compound  space group  system  method  remark  result
ordered Ta₀.₅Nb₀.₅P  Imm2  neutral point defect Ta_Nb, under -2% of biaxial strain in the (001) plane ({001} on the underlying tetragonal axes), 36-atom cell  GGA-PBEsol  -  computed energy of the lowest unoccupied state relative to the highest occupied state 0.000 eV
GeNiRuSi (100) surface  P2₁  4.7 Å film  vdW-DF  -  electron work function 4.3 eV
IMnSbSe₂  C2/m  -  HSE06 hybrid DFT  -  magnetization M 1.0 μ_B/atom
B20 NiSi  P2₁3  point defect Pt_Ni, 1 in 16  optB88-vdW  doubtful: it includes the strain energy of another functional's geometry  energy of substitution 0.3 eV
C₂SiZr (10-10) surface  P6₃mc  11.5 Å film  GGA-PBEsol  -  ⟨dNN⟩ 1.933 Å; slab thickness d between the centres of the outermost atoms 11.13 Å; minimum interatomic distance 1.792 Å
BaMg₂Pb₂ (100) surface  P4/nmm  7.4 Å film  GGA-PBE  -  electron work function 3.6 eV
AlPdZn (110) surface  F-43m  10.4 Å film  GGA-PBEsol  -  electron work function 4.4 eV
H₃RbZn  Pm-3m  -  GGA-PBE  -  average DOS within approximately ±0.4 eV of the Fermi level 0.063 states/eV per atom
2H-NbSe₂  -  freestanding sheet, 3 layers  DFT-LDA  -  average DOS within approximately ±0.2 eV of the Fermi level 0.870 states/eV per atom
AlAsIn₂P₂ (100) surface  Imm2  8.3 Å film  GGA-PBE  -  electron affinity 3.9 eV
fluorite-type CoSi₂ (111) surface  Fm-3m  15.4 Å film  AM05  -  average DOS within approximately ±0.2 eV of the Fermi level 0.454 states/eV per atom
Cu3BiSe2O8Cl  Pmmn  neutral Cu-on-Se antisite, 30-atom cell  PBE+D3(BJ)  doubtful: the moment doesn't fit the electron count, so bands are partly filled on this k-mesh  net magnetic moment of the simulation cell (spin only) 3.346 μ_B; maximum local spin moment 0.536 μ_B